First-principles data

r2SCAN run on ordered Cd0.25Zn0.75Se0.75Te0.25 (Pmm2, #25), uniaxial strain ε = +1.2% along [010] (remark: without LO-TO splitting) finished: highest zone-center phonon frequency = 218 cm⁻¹